Crystal; Space group; System; Method; Remark; Calculated band gap Eg [eV]
MgGeZn4O6; P3, trigonal; lattice parameters set to MgCdZn4O6 values; HSE06; doubtful: a control may not isolate what it is meant to, or may not be quite as described; 2.25